First-principles data

When Ga migration by the vacancy mechanism in Ti3SiC2 in P63/mmc (on Si's site, paired with a vacancy of Si) is calculated with RPBE on r²SCAN geometries (remark: the same calculation in r2SCAN missed its lab check; diffusion in real samples may be far faster), the E_a for diffusion, equilibrium c_v, vs. bulk Si is 2.83 eV.